DFT results

Within DFT-r2SCAN, IrCoMg [Imma] is found to have a V/N of 14.8 Å3/atom. Ga$_{2}$AuNiBa [P4/nmm] was studied in DFT-r2SCAN, where its R(450 nm) equals 51 %, its R(550 nm) equals 58 %, its R(633 nm) equals 64 % and its R(650 nm) equals 66 %.